DFT results

ordered Ga0.5Al0.5N (R-3m, no. 166), +2.4% strain along the [11-20] axis, no transverse cell relaxation by PBEsol -> E(ε) − E(0) 8.101 meV atom⁻¹, σ (uniaxial, tension positive) 12.04 GPa